Calculated properties

Q: What does DD-PBE0 on HSE06 geometries give for Na on Mg's site next to Na on Mg's site in MgO (Fm-3m) (charge 0, spin 1, about D2h symmetry, nucleus: Na with 6 O at 2.20 to 2.30 Å, part of the defect, 2.3 Å from the atom with the most spin, mean of 2 alike) (remark: HSE06, which gave the structure, may spread the hole too far; the isotropic part lacks core polarization)?
A: The isotropic ²³Na hyperfine coupling a is -4.58 MHz and the axial ²³Na hyperfine coupling b (A∥ = a + 2b) is -1.67 MHz.